{"formula": "Ca2MgCu4", "sg": "I4/mcm", "xc": "r2SCAN", "permittivity at 633 nm (ε1)": -8.2, "permittivity at 633 nm (ε2)": 9.4}
{"formula": "Tl2CdFeCl6", "sg": "P4mm", "xc": "r²SCAN+U+rVV10 shifted to the HSE06 gap", "onset of direct absorption at 1 per μm [eV]": 4.34, "computed onset above band gap [eV]": 1.34, "onset of direct absorption at 10 per μm [eV]": 4.67, "direct absorption at 589 nm [per μm]": 0.00, "efficiency of an ideal solar cell 0.5 μm thick by direct absorption [%]": 0.1}
{"formula": "Sr2N", "sg": "P-3m1", "xc": "r²SCAN+rVV10", "states at the Fermi level per eV per atom of its element (Sr 4d)": 0.24, "states at the Fermi level per eV per atom of its element (N 2p)": 0.11}
{"formula": "Ba2SrAl2Sb4", "sg": "C2/m", "xc": "r²SCAN+rVV10", "electrons per atom (filled shells, Ba 5p)": 6.0, "band centre from the valence band top (filled shells, Ba 5p) [eV]": -14.11, "electrons per atom (filled shells, Al 3p)": 2.0, "electrons per atom (filled shells, Sb 5s)": 1.6, "band centre from the valence band top (filled shells, Sb 5s) [eV]": -9.04, "electrons per atom (filled shells, Sb 5p)": 4.3}
{"formula": "La2Ru3Ge", "sg": "R-3m", "xc": "r2SCAN", "electrons per atom (filled shells, Ge 4s)": 1.3, "band centre from the Fermi level (filled shells, Ge 4s) [eV]": -9.27, "electrons per atom (filled shells, Ge 4p)": 2.7, "band centre from the Fermi level (filled shells, Ge 4p) [eV]": -3.37}
{"formula": "Ba4RhAgZn2", "sg": "P-6m2", "xc": "r²SCAN+rVV10", "mean Bader basin volume (Ba) [Å³]": 47.8, "mean Bader basin volume (Rh) [Å³]": 32.0, "mean Bader basin volume (Ag) [Å³]": 30.7, "mean Bader basin volume (Zn) [Å³]": 24.3}
{"formula": "Hf2Co", "sg": "C2/m", "xc": "r2SCAN", "net moment [μB/atom]": 0.0}
{"formula": "La2YFeSn", "sg": "P4/mmm", "xc": "r2SCAN", "field gradient Vzz (La) [×10²¹ V/m²]": 32.6, "field gradient's asymmetry (La)": 0.34, "quadrupole coupling size (La) [MHz]": 163, "highest NQR line (La) [MHz]": 34.4, "field gradient Vzz (Y) [×10²¹ V/m²]": -8.54, "field gradient's asymmetry (Y)": 0.00}